Task: estimate the r2SCAN+D3(BJ) result for ordered In0.25Al0.75N in No. 160.
Answer: static ε_r 9

Task: estimate the r2SCAN+D3(BJ) result for cadmium metastannate in No. 11 (ε_[010] = -2.25%, uniaxial).
Answer: static ε_r 9

Q: What does r2SCAN+D3(BJ)-ATM give for In3AlP3As in No. 38?
A: The static ε_r is 12.

Task: estimate the r2SCAN+D3(BJ) result for sodium azide in No. 140.
Answer: static ε_r 7
As measured, NaN3 (R-3m) has a static permittivity of 6.4.